Formula, Symmetry, experimental value, Functional, Calculated smallest direct gap [eV]
rhombohedral GaAgS2, R3m, "GaAgS2 (I-42d): band gap 2.7 eV (300 K, thermal gap)", DFT-PBEsol, 0.748
monoclinic CdZn5MgS7, Cm, -, GW (G₀W₀@r²SCAN), 3.355